First-principles data

## hydrogen interstitial in melt-quenched amorphous InGaZnO$_4$ (270 K/ps)
HISS results
remark: a learned potential made the glass; leaves out levels buried in the valence band
site-to-site standard deviation of the filled Kohn-Sham H level, q = -1: 0.24 eV